Calculated properties

PBEsol on rescaled r2SCAN geometries gives a free-standing [001] nanowire (d = 0.58 nm) of HfSi2 (Cmcm) (6 atoms per unit cell, composition Hf2Si4, T = 300 K, transport along the wire axis) (remark: not checked against measurements) a ballistic conductance (Fermi level shifted by -0.2 eV) of 4.05 G₀, a ballistic conductance (Fermi level shifted by -0.1 eV) of 4.96 G₀, a ballistic conductance (Fermi level shifted by +0.1 eV) of 5.01 G₀ and a ballistic conductance (Fermi level shifted by +0.2 eV) of 5.14 G₀.
RPBE on rescaled r2SCAN geometries predicts that a free-standing [001] nanowire (d = 1.51 nm) of TiSi2 (Cmcm) (45 atoms per unit cell, composition Ti15Si30, T = 300 K, transport along the wire axis) (remark: not checked against measurements) has a ballistic conductance (Fermi level shifted by -0.2 eV) of 7.06 G₀, a ballistic conductance (Fermi level shifted by -0.1 eV) of 7.06 G₀, a ballistic conductance (Fermi level shifted by +0.1 eV) of 7.23 G₀ and a ballistic conductance (Fermi level shifted by +0.2 eV) of 9.67 G₀.
RPBE on rescaled r2SCAN geometries gives a free-standing [100] nanowire (d = 0.94 nm) of AlCu3 (Pmmn) (a shorter than b, 24 atoms per repeat, as Al6Cu18, 300 K, current along the wire) (remark: not checked against measurements) a ballistic conductance (Fermi level shifted by -0.2 eV) of 7.62 G₀, a ballistic conductance (Fermi level shifted by -0.1 eV) of 8.25 G₀, a ballistic conductance (Fermi level shifted by +0.1 eV) of 8.73 G₀ and a ballistic conductance (Fermi level shifted by +0.2 eV) of 8.80 G₀.
PBEsol gives a free-standing [110] nanowire (d = 0.46 nm) of Ni (Fm-3m) (longitudinal transport at 300 K, 4 atoms per period) (remark: not checked against measurements) a ballistic conductance (Fermi level shifted by -0.2 eV) of 4.02 G₀, a ballistic conductance (Fermi level shifted by -0.1 eV) of 3.93 G₀, a ballistic conductance (Fermi level shifted by +0.1 eV) of 5.69 G₀ and a ballistic conductance (Fermi level shifted by +0.2 eV) of 5.06 G₀.